{"formula": "ordered MoSSe₀.₅Te₀.₅", "sg": "Cm", "case": "ε_biax = +2% in the (100) plane, all other strains zero", "xc": "HSE06+D3(BJ)", "computed direct band gap [eV]": 1.622, "E_strain [meV atom⁻¹]": 12.36, "mean in-plane stress (negative in compression) [GPa]": 5.103}
{"formula": "CuAlSiO4", "sg": "Imma", "xc": "HSE12s", "computed direct band gap [eV]": 2.815}
{"formula": "YSbO₄", "sg": "I4₁/a", "xc": "hybrid DFT (HSE06)", "computed direct band gap [eV]": 4.541}
{"formula": "Ag2InScSe3S", "sg": "P1", "xc": "HSE12s", "computed direct band gap [eV]": 2.393}
{"formula": "AlTaO₄", "sg": "P2/c", "xc": "DFT (r2SCAN)", "computed direct band gap [eV]": 4.405}
{"formula": "c-Zr3N4", "sg": "I-43d", "xc": "DFT (LDA)", "computed direct band gap [eV]": 0.605, "lab value": "band gap = 1.6 eV (cubic (c-Zr3N4))"}
{"formula": "Tl₂GaAl₂N₅", "sg": "I4̄m2", "xc": "DFT (r2SCAN)", "computed direct band gap [eV]": 0.246}
{"formula": "Ga₂B₂P₃Sb", "sg": "R3m", "case": "same cell size and shape as Al₂B₂P₃Sb", "xc": "hybrid DFT (HSE06)", "computed direct band gap [eV]": 1.293}
{"formula": "Ag₄HClBr₂", "sg": "P2/m", "xc": "r²SCAN+D4", "computed direct band gap [eV]": 1.177}
{"formula": "CsNbBr₆", "sg": "R3̄m", "case": "same cell size and shape as CsNbCl₆", "xc": "hybrid DFT (HSE06)", "computed direct band gap [eV]": 2.162}
{"formula": "Ag2ZnSiTe4", "sg": "I-42m", "xc": "DFT (r2SCAN)", "computed direct band gap [eV]": 0.482}
{"formula": "ordered Hg₀.₄Zn₀.₆S₀.₆Te₀.₄", "sg": "R3m", "xc": "r²SCAN0", "computed direct band gap [eV]": 0.724}
{"formula": "ordered Mg₀.₈Zn₀.₂S₀.₄Se₀.₆", "sg": "Imm2", "xc": "PBE0", "computed direct band gap [eV]": 4.265}
{"formula": "Sr4PBiO", "sg": "I4mm", "xc": "LAK", "computed direct band gap [eV]": 1.401}
{"formula": "zinc-blende Si₀.₅Ge₀.₅", "case": "+0.5% axial strain in the [110] direction", "xc": "DFT (r2SCAN)", "computed direct band gap [eV]": 2.077}
{"formula": "Zn₃SnTe₄", "sg": "I4̄2m", "xc": "SCAN0", "computed direct band gap [eV]": 2.330}
{"formula": "LiZrIrPb", "sg": "F4̄3m", "case": "same cell size and shape as LiZrIrSn", "xc": "WC", "computed direct band gap [eV]": 1.958}
{"formula": "GaCl", "sg": "Cmcm", "xc": "HSE06+D3(BJ)", "remark": "doubtful: it relaxed to a cell whose proportions differ from the given one's by over 8%", "computed direct band gap [eV]": 1.618}
{"formula": "rhombohedral BaBiO₃", "case": "+0.8% axial strain in the [0001] direction", "xc": "hybrid DFT (HSE06)", "computed direct band gap [eV]": 2.076, "E_strain [meV atom⁻¹]": 0.429, "axial stress under uniaxial loading (tensile positive) [GPa]": 1.039}
{"formula": "WSTe", "sg": "R3m", "case": "under 4.5 GPa", "xc": "RS-DDH", "computed direct band gap [eV]": 1.782}
{"formula": "Cs₂Li₄BiSb", "sg": "Pmm2", "xc": "DFT (r2SCAN)", "computed direct band gap [eV]": 0.977}
{"formula": "Mg₃BeP₂O", "sg": "P4/mmm", "xc": "evGW0@r²SCAN", "computed direct band gap [eV]": 1.298}
{"formula": "ordered InP₀.₂₅As₀.₅Sb₀.₂₅", "sg": "I4̄2m", "xc": "HISS+SOC", "computed direct band gap [eV]": 0.624}
{"formula": "Ga₆Si₅", "sg": "R3̄c", "xc": "hybrid DFT (HSE06)", "computed direct band gap [eV]": 0.826, "directional harmonic mean hole mass ⟨1/mh*⟩⁻¹ [m₀]": 0.202, "Hill-averaged shear modulus GH [GPa]": 58.23, "E_VRH [GPa]": 140.4, "elastic stiffness constant C11 [GPa]": 152.7, "elastic stiffness constant C12 [GPa]": 39.12}